Computed values

* amorphous oxide of Ga and Zn in the atomic ratio 5:1, O atom (neighbours Ga at 1.81 Å (which has 4 O), Ga at 1.83 Å (4 O), Zn at 2.27 Å (5 O)), quenched structure 7, no defects, broadening of 1 eV, energy axis shifted so the ZnO peak matches experiment: r²SCAN with half a core hole (remark: not checked against measurements; a learned potential made the glass) maximum cross-section σ<sub>max</sub> of the 1st of 2 O K-edge absorption peaks 1.16 Mb, σ<sub>abs</sub> at O K-edge peak 2 of 2 1.14 Mb
* amorphous In-Ga-Zn-O (In:Ga:Zn = 2:1:2), Zn atom (bonded to 4 O at 1.96 to 2.10 Å), quenched sample no. 5, free of defects: r²SCAN (remark: such values missed their lab check; a learned potential made the glass) zinc-67 quadrupolar coupling C_Q -20.4 MHz, EFG tensor asymmetry 0.73
* Si (Fd-3m), brittle cleavage along a (111) sheet of Ge solutes occupying Si lattice sites, germanium sheet concentration 7.8/nm², equivalent to 1 in each primitive planar cell, neutral supercell, split at an interlayer distance of 2.36 Å: r²SCAN largest magnetic moment on any atom after rigid separation by 1.4 Å 0.13 μ_B, largest magnetic moment on any atom after rigid separation by 2.2 Å 0.29 μ_B, maximum atomic moment m<sub>max</sub> in the large-separation limit of rigid cleavage 0.31 μ_B
* nonpolar orthorhombic Pbcn polymorph of HfO<sub>2</sub> at an La cation fraction of 6.25% and a compensating O-vacancy site fraction of 1.56%, coherent with the (001) plane of the polar phase at -3% biaxial strain, in its own most stable orientation, one SQS supercell (Hf<sub>30</sub>La<sub>2</sub>O<sub>63</sub>): r²SCAN+rVV10 mean Bader net atomic charge on lanthanum 2.15 e, mean Bader net atomic charge on hafnium 2.72 e, mean Bader net atomic charge on oxygen -1.36 e
* a single Pt adatom on Cu(100) under 3% of biaxial compression: GGA-PBEsol (remark: not checked against measurements) hopping diffusion barrier E<sub>hop</sub> along the lowest-barrier direction 0.910 eV, activation energy for adatom exchange with a surface atom 1.026 eV
* an extra F atom in amorphous TaC, in one cell, at the most stable site, with nearby atoms Ta 2.20, Ta 2.20, Ta 2.21 Å away, without zero-point energy: PBEsol on rescaled r²SCAN geometries (remark: not checked against measurements; a site's energy may be too low, if the glass itself settled; a most stable site has a host atom moved to another place, and a lower one may have been missed; a learned potential made the glass) energy change per atom on dissolving from F<sub>2</sub> gas into the most stable site -3.75 eV
* Mo<sub>3</sub>Si (Pm-3n), freestanding (100) thin film (t = 1.16 nm), 9-layer slab, Mo/Si-terminated on both sides, transport along the lower-conductivity in-plane <100> direction at 300 K: RPBE on rescaled r²SCAN geometries (remark: not checked against measurements) Sharvin conductance per unit width with E<sub>F</sub> shifted by -0.2 eV 9.92 G₀/nm, Sharvin conductance per unit width with E<sub>F</sub> shifted by -0.1 eV 10.8 G₀/nm, Sharvin conductance per unit width with E<sub>F</sub> shifted by +0.1 eV 10.6 G₀/nm, Sharvin conductance per unit width with E<sub>F</sub> shifted by +0.2 eV 10.6 G₀/nm
* BHN(C(CH<sub>3</sub>)(NCH<sub>3</sub>))(CH<sub>3</sub>) adsorbed on the Ru(10-11) surface: rev-vdW-DF2 (remark: this method missed its lab check; some starts fell apart, so it may be short-lived) formation energy relative to BH<sub>3</sub>(g), NH<sub>3</sub>(g), CH<sub>4</sub>(g) and H<sub>2</sub>(g) -0.37 eV
* gas-phase dissociation SiF3(StBu) → SiF3 + StBu: CCSD(T)//ωB97X-D3(BJ) (remark: not checked against measurements) bond dissociation energy (BDE) at 0 K 4.09 eV
* rutile TiO2 (P42/mnm), Co on Ti's site, charge +1, spin 1, about C1 symmetry, nucleus: Ti with 6 O at 1.82 to 2.17 Å, 2.17 Å from the atom with the most spin: HSE (remark: this charge is never the stable one) net spin within the atom's Voronoi cell -0.014 electrons, spin-up minus spin-down s occupation in the atom's PAW sphere -0.001 electrons, local p-channel spin population (PAW-sphere projection) -0.002 electrons, d contribution to the site's PAW-sphere spin magnetisation -0.012 electrons
* the aqueous oxidation of the Ge-H bond of GeH(SiH3)2-H (a cluster model of SiGe) by ClO⁻, 3 further explicit waters, etchant at 1 mol/L, one-step oxidation: ωB97M-V/C-PCM//B3LYP-D4 (remark: this method missed its lab check; B3LYP-D4 and ωB97M-V disagree, so the saddle may be misplaced; only the oxidant's O transfer was searched, and its Cl transfer may be much faster; ωB97M-V's barriers for Ge and SiGe are far above those from measured etch rates) Gibbs energy of activation at 25 °C taken as the largest increase from the reactants or any preceding minimum 131.7 kJ mol⁻¹, base-10 logarithm of the per-bond Eyring rate in s⁻¹ at 25 °C and an etchant concentration of 1 mol L⁻¹ -10.3
* beta-Ga2O3 (C2/m), Mo on Ga's site, charge +1, spin 1, on the Ga site with 6 O at a mean 2.00 Å, about C1 symmetry, nucleus: Mo with 6 O at 1.94 to 2.11 Å, part of the defect and with the most spin: r²SCAN on HSE06 geometries (remark: transition-metal guests' couplings missed their lab check; the orbital term is left out, and may be large) isotropic ⁹⁵Mo hyperfine coupling a 78.7 MHz, anisotropic ⁹⁵Mo hyperfine constant b (A∥ = a + 2b) -15.1 MHz
* AlN (P6<sub>3</sub>mc), ordered alloy formed by replacing 1 out of every 8 N atoms with Si, WZ structure, P3m1 Al<sub>8</sub>N<sub>7</sub>Si cell, charge state q = 0: GGA-PBEsol (remark: may be of another magnetic state) average cell edge a reduced to the host unit cell 3.207 Å, average lattice parameter c referred to the host unit cell 5.217 Å
* glassy SrTiO<sub>3</sub>, reaction Ti-O + HCl → Ti-Cl + H-O of one molecule with one Ti-O bond, at one 1.78 Å bond picked for a low product, with the attacked Ti bonded to 4 O, and the leaving O to 1 Ti and 3 Sr at angles of 91°, 107° and 148° to the bond: r²SCAN+rVV10 (remark: a learned potential made the glass; other bonds change too; the molecule falls apart with no barrier; the attacked bond doesn't fully break; includes a lasting rearrangement of the glass) ΔE<sub>ZPE</sub> for the reaction (starting from the free gas and the empty glass) 0.16 eV
* 8-formula-unit SrZrO<sub>3</sub> perovskite supercell with 1 Al substituted for Zr and 1 F for O, lowest-energy configuration found, zero stress, space group P1, pseudocubic axes a ≤ b ≤ c, single-domain response at 0 K and constant strain: LDA (remark: the same calculation in r2SCAN+rVV10 missed its lab check; the cell is polar, so this may be a frozen ferroelectric's response) minimum eigenvalue of the total (electronic + ionic) dielectric tensor 25.9, median eigenvalue of the static permittivity tensor ε<sub>s</sub> 28.6, static dielectric constant ε<sub>s</sub> (largest principal component) 41.1
* amorphous HfO<sub>2</sub> surface with OH at an areal density of 6.7 nm⁻², surface O atom (bonded to H and Hf, and to Ta of the adsorbate; 0.2 Å above the adsorbate-free surface's top heavy atom) beside the adsorbed product of the step O-H* + Ta(NtBu)(NEt2)3 → O-Ta(NtBu)(NEt2)2* + HNEt2, adsorbed at a surface density of 0.84 × 10¹⁴ per cm²: HSE06 ΔSCF on r²SCAN+rVV10 geometries (remark: its lab check passed, but had no case like this; one small patch, and a learned potential made the glass; the product may have lower forms) O 1s core-level binding energy (CLBE, from the surface's pre-adsorption vacuum level, aligned to one measured peak) 536.43 eV, oxygen 1s core-electron binding energy shift (ΔCEBE) from the same level in the substrate 2.08 eV
* Fe (Im-3m), interstitial chlorine (Cl<sub>i</sub>) diffusion, FM: PBEsol on rescaled RPBE geometries (remark: not checked against measurements; the small cell strains the interstitial, raising its energy; the small cell strains the saddle, raising its energy) activation barrier for 3D migration neglecting zero-point vibrational energy 0.03 eV, 3D diffusion barrier with RPBE zero-point correction 0.02 eV
* Ru<sub>2</sub>Al<sub>3</sub> (I4/mmm), interstitial argon (Ar<sub>i</sub>) diffusion, (001) in-plane diffusion, highest-lying saddle configuration, argon neighboured by 2 Ru and 3 Al: r²SCAN Ar Bader charge -0.47 e, QTAIM atomic basin volume of Ar 13.6 Å³
* adsorbate-free θ-phase TaN(0001) with Ta as the top layer, ordered monolayer of the amine C4H11N (R-NH2 → RNH2*, R = butyl), coverage 3.84 molecules nm⁻², 2 per surface cell: BEEF-vdW on rev-vdW-DF2 geometries (remark: not checked against measurements) Φ<sub>bare</sub> 5.25 eV
* hafnon (HfSiO<sub>4</sub>), boron–vacancy defect pair (B<sub>Si</sub>–V<sub>O</sub>), charge 0, spin 1/2, about Cs symmetry, nucleus: O with 1 Si at 1.63 Å and 2 Hf at 2.10 to 2.26 Å, 2.1 Å from the atom with the most spin: HSE ¹⁷O isotropic hyperfine coupling constant -25.2 MHz, ¹⁷O dipolar hyperfine coupling T (A∥ = a<sub>iso</sub> + 2T) -1.28 MHz, ¹⁷O quadrupole coupling constant -2.97 MHz, asymmetry parameter of the electric-field-gradient (EFG) tensor 0.83, net spin within the atom's Voronoi cell 0.012 electrons, spin-up minus spin-down s occupation in the atom's PAW sphere 0.003 electrons
* wurtzite ZnO with Na on 8.33% of the cation sites and Sc on 8.33% of the cation sites, stress-free, one quasi-random Zn40Na4Sc4O48 cell: r²SCAN+rVV10 (remark: not checked against measurements) cell parameter a 3.285 Å, unit-cell parameter c 5.177 Å
* alpha-Al2O3 (R-3c), Tc on Al's site, charge +3, spin 1/2, about C1 symmetry, nucleus: O with 3 Al at 1.91 to 2.12 Å and 1 Tc at 1.95 Å, 1.95 Å from the atom with the most spin: HSE smallest-magnitude principal value of the ¹⁷O hyperfine tensor 5.44 MHz, ¹⁷O principal hyperfine coupling constant (middle by magnitude) 6.92 MHz, ¹⁷O principal hyperfine coupling constant (largest in magnitude) -9.36 MHz, core-polarization contribution to the ¹⁷O isotropic hyperfine coupling constant 1.90 MHz
* luzonite Ga<sub>0.75</sub>Al<sub>0.25</sub>As, titanium-for-gallium substitution (Ti<sub>Ga</sub>), ordered alloy: r²SCAN with HSE06 band edges (remark: this method missed its lab check on levels) ZPL (e⁻ capture at q = +1) 1.03 eV, E<sub>rel</sub> (e⁻ capture at q = +1) 0.10 eV, emission bandwidth at 300 K for electron capture by a center of charge +1 0.17 eV
* gas-phase reaction HfCp2Cl2 + Si(NH2)4 → Hf(NHSi(NH2)3)Cp2Cl + HCl, second reactant: a molecular model of an amino group; surface modeled: silicon nitride: ωB97M-V//ωB97X-D3(BJ) (remark: not checked against measurements) enthalpy change from reactants to products at 298 K 80.1 kJ mol⁻¹, Gibbs free energy change for the reaction at 100 °C and 1 bar 92.1 kJ mol⁻¹, Gibbs free energy change for the reaction at 200 °C and 1 bar 96.0 kJ mol⁻¹, Gibbs free energy change for the reaction at 300 °C and 1 bar 99.8 kJ mol⁻¹, Gibbs free energy change for the reaction at 400 °C and 1 bar 103.7 kJ mol⁻¹
* clean (110) surface of AlAs, reaction Te (adatom) + As (top layer) → Te (top layer) + As (adatom) (incorporation of an adatom), lateral cell size 1.36 nm²: r²SCAN+rVV10 (remark: not checked against measurements) incorporation energy (negative = favorable) 0.03 eV
* Ru monomer at an A step (square microfacet) on Zn(0001): r²SCAN+rVV10 (remark: this method missed its lab check on metal adatoms; the adatom is metastable, as it's lower once it enters or rearranges the surface; the adatom is partly embedded, or the surface buckles under it; probably depends on the cell's size) E<sub>ad</sub> at the lower side of the step edge (isolated-atom reference, negative = stable) -5.064 eV
* As on the Si site at the coincidence interface between tetragonal MoSi<sub>2</sub>(110) and Ta-terminated TaN(0001) in the WC structure, substitution at the most open Si site, coverage one solute per 0.71 nm², 4 and 9 surface cells matched, relative rotation 0.1°, TaN strained 2.8% and 2.5%: r²SCAN (remark: not checked against measurements; an idealized interface, with no sites tried inside the TaN) E<sub>seg</sub> relative to a substitutional site in bulk MoSi<sub>2</sub> (negative if bound) 0.03 eV
* tetragonal (P4mm) PbZr<sub>0.5</sub>Ti<sub>0.5</sub>O<sub>3</sub>(001) sandwiched between SrO-terminated SrVO<sub>3</sub>(001) electrodes under short-circuit conditions, 17 cation planes thick, ending in (Zr,Ti)O2, ordered alloy, cubic perovskite SrVO3 strained to fit the film, abrupt single-domain model, planes counted from the interface that the polarization points away from: r²SCAN+rVV10 (remark: not checked against measurements) Bader charge averaged over the cations in cation plane 1 2.45 e, Bader charge averaged over the cations in cation plane 2 1.40 e, Bader charge averaged over the cations in cation plane 3 2.47 e, Bader charge averaged over the cations in cation plane 4 1.41 e, Bader charge averaged over the cations in cation plane 5 2.47 e, Bader charge averaged over the cations in cation plane 6 1.41 e
* Si-terminated C49-TiSi<sub>2</sub>(021) with one Ti atom 1.3 Å below the surface replaced by S, a shortest, c intermediate, b longest axis, S relaxes off-site: RPBE on rescaled rev-vdW-DF2 geometries (remark: the same calculation in rev-vdW-DF2 missed its lab check on pure metals; the real surface would probably be partly covered by its own adatoms; metastable, as the impurity lies lower away from the site; reference state: metastable, as a structure with a displaced host atom lies lower) segregation energy relative to the equivalent site 4.5 Å below the surface (negative if this site is favored) -1.88 eV
* ordered Ga<sub>0.25</sub>Al<sub>0.75</sub>P (P-43m), interstitial molybdenum (Mo<sub>i</sub>), ordered alloy: r²SCAN with HSE06 band edges (remark: a lower state may be missing; a further charge may be stable; a charge may not be stable) highest stable defect charge state 3 e
* β-Si<sub>3</sub>N<sub>4</sub>(10-10) surface with 4.5 NH<sub>2</sub>/nm² and 4.5 NH/nm², reaction N-H* + WF6 → N-WF5* + HF (first ligand exchange), lateral cell size 1.32 nm²: r²SCAN+rVV10 (remark: other bonds change too) length of the new tungsten–nitrogen bond in the reaction product 1.78 Å
* Na substituting for Zr in amorphous Ni<sub>50</sub>Zr<sub>50</sub>, mean value over the sites sampled: RPBE on r²SCAN geometries (remark: the same calculation in r2SCAN missed its lab check; a learned potential made the glass; only 1 site gave a value; sites were chosen for an easy hop of the host's atom) difference in vacancy-mediated diffusion activation energy from Zr self-diffusion, taken as barrier difference less vacancy binding energy -0.25 eV